Computed values

* wurtzite Al0.67Sc0.33N alloyed with B at 16.7% of the cation sites, (0001) film, 0% biaxial strain, Al24Sc16B8N48 SQS cell, homogeneous polarization switching via the h-BN-like structure: DFT (PBEsol) spontaneous polarization P_s (half the switched charge along c) 99.0 μC cm⁻²
* dissociation of an isolated RuH3 molecule into RuH2 and H⁻ upon capture of a free electron: B2GP-PLYP-D3(BJ)//ωB97X-D3(BJ) (remark: not checked against measurements) thermochemical threshold at 0 K 1.95 eV
* pristine NiSi(010) in the Pnma setting with b as the smallest lattice parameter, surface Ni atom (bonded to 4 Si, and to Cl of the adsorbate; 0.1 Å above the adsorbate-free surface's top heavy atom) beside intact adsorbed BCl3, surface coverage 0.89 nm⁻²: r2SCAN on r2SCAN+rVV10 geometries (remark: the thin slab distorts; the surface is metastable, as it has a lower form; at best metastable, as a reacted form is lower) ground-state Bader charge of Ni -0.33 e, final-state Bader charge of Ni, including the core-hole charge 0.04 e
* InF3(01-12), reaction In(NMe2)* + F* + HNMe2(g) → In(NMe2)2* + HF(g) at a top In atom (originally bonded to 6 F), 1.17 nm² cell: HSE06-D3(BJ)//r2SCAN+rVV10 (remark: not checked against measurements) ligand-uptake reaction energy 0.79 eV
* one Mn atom on free-standing graphene with a six-atom hole (one ring) whose 6 rim atoms are replaced by O: RPBE on r2SCAN+rVV10 geometries (remark: the same calculation in r2SCAN+rVV10 missed its lab check) depth of the deepest binding site below the free-atom energy (positive if bound) 0.46 eV, transition-state energy relative to the isolated atom, for passage through the sheet 0.60 eV, most favourable site energy, adatom on the perfect sheet taken as zero -0.69 eV, transition-state energy for passing through the sheet, relative to an adatom on the pristine sheet 0.36 eV
* gas-phase reaction BiH2(NHMe) → BiH + MeNH2: r2SCAN-D4//PBE0-D3(BJ) (remark: not checked against measurements; the products need a change of spin) one-step activation enthalpy at 298 K 135.7 kJ/mol
* monoclinic zirconium dioxide, complex formed by a Cl dopant on an O site and a F dopant on an O site, net charge +2, at the O lattice position having 3 Zr atoms 2.05 to 2.16 Å away: r2SCAN meta-GGA (remark: such values missed their lab check, which had only other elements) Zr 3d binding energy shift relative to defect-free bulk in the initial-state approximation (single atom 2.0 Å from the defect centre) 0.54 eV, Zr 3d binding energy shift relative to defect-free bulk in the initial-state approximation (single atom 2.3 Å from the defect centre) 0.64 eV, Zr 3d binding energy shift relative to defect-free bulk in the initial-state approximation (single atom 2.7 Å from the defect centre) 0.64 eV, Zr 3d binding energy shift relative to defect-free bulk in the initial-state approximation (single atom 3.3 Å from the defect centre) 0.38 eV, Zr 3d binding energy shift relative to defect-free bulk in the initial-state approximation (single atom 3.9 Å from the defect centre) 0.55 eV
* surface decomposition of MoOBr4* to MoOBr3* + Br* on the Si termination of tetragonal-phase MoSi2(112): RPBE//rev-vdW-DF2 (remark: the surface itself rearranges; further bonds break past the saddle) E_a from the adsorbed reactant 0.11 eV
* reaction IrCp(CO)2(g) + 1/2 H2(g) → Ir(s) + CpH(g) + 2 CO(g): RPBE//rev-vdW-DF2 (remark: this method missed its lab check, putting depositions too far uphill) E_elec(products) − E_elec(reactants) 1.24 eV, Δ_rG at 200 °C, p_i = 1 bar for every gas 0.11 eV, Δ_rG at 300 °C, p_i = 1 bar for every gas -0.11 eV, Δ_rG at 400 °C, p_i = 1 bar for every gas -0.33 eV
* gaseous Sn(O)Me, name: methyloxotin: B2GP-PLYP-D3(BJ)//ωB97X-D3(BJ) (remark: not checked against measurements) vertical IE 8.85 eV, adiabatic ionization energy (rearranged cation) 5.11 eV, vertical electron affinity (VEA) 2.42 eV, AEA 2.49 eV, anion vertical detachment energy 2.57 eV
* non-crystalline SiO2 with 4.1 surface OH groups per square nanometer, reaction O-H* + MoO2Cl2 → O-MoO2Cl* + HCl at a full inhibitor layer of methanesulfonic acid (bound by MeSO3H + OH* → CH3SO3* + H2O; 3.4 per nm²), 1.45 nm² surface unit cell: optB88-vdW//r2SCAN+rVV10 (remark: not checked against measurements; one patch of a glass that a learned potential made; the slab has a lower form) transition-state level, with the zero of energy at the separated reactants 1.32 eV, barrier height measured from the adsorbed state 2.03 eV, energy of the adsorbed products relative to the separated reactants 0.15 eV, overall energy change of reaction from isolated reactants to isolated products 0.54 eV
* c-silicon, S-vacancy complex, M_tot = 1 μ_B at q = +1, M_tot = 0 μ_B at q = 0: DD-r2SCAN (remark: the spin is unsure) E(0/+) - E_VBM 0.60 eV, E_CBM - E(0/+) 0.55 eV
* α-quartz germania [P3121], Ge vacancy, charge -3, spin 1/2, about C1 symmetry, nucleus: Ge with 4 O at 1.73 to 1.74 Å, 4.46 Å from the atom with the most spin: HSE06 hybrid DFT (remark: this charge is never the stable one) C_Q(⁷³Ge) 6.98 MHz, nuclear quadrupole coupling asymmetry η 0.65, Voronoi spin population of the atom -0.001 electrons
* a-In-Zn-O (cation ratio In:Zn = 1:1), O atom (bonded to 1 In and 3 Zn at 1.98 to 2.15 Å), defect-free, melt-quenched sample 2: r2SCAN meta-GGA (remark: such values missed their lab check; a learned potential made the glass) C_Q (e²qQ/h) of ¹⁷O 1.95 MHz, asymmetry parameter of the nuclear quadrupole interaction 0.70
* amorphous In-Ga-Zn oxide (In:Ga:Zn = 3:2:1), O atom (bonded to 1 In, 1 Ga and 1 Zn at 1.86 to 2.13 Å), defect-free, quenched sample 2: r2SCAN with semicore states (remark: such values missed their lab check; a learned potential made the glass) C_Q (e²qQ/h) of ¹⁷O 3.35 MHz
* bare AlN(10-10), Cl atom (bonded to Si, and to Al of the surface) of intact adsorbed SiMe3Cl, coverage 1.08 per nm²: r2SCAN ΔSCF on r2SCAN+rVV10 geometries (remark: not checked against measurements; at best metastable, as a reacted form is lower) ΔE_B(Cl 2p3/2) vs. Si-bound Cl in SiMe3Cl(g) 0.39 eV, initial-state part of the Cl 2p3/2 shift (relative to Cl bonded to Si in gaseous SiMe3Cl) 1.89 eV, final-state (screening) part of the Cl 2p3/2 shift (relative to Cl bonded to Si in gaseous SiMe3Cl) -1.50 eV